Calculated properties

According to HSE, the Pb3CdSeTe3 (010) surface (Amm2) (13.2 Å film) (remark: doubtful: the cell's symmetry or starting geometry may have kept it from a lower structure) has a mean NN distance of 2.971 Å.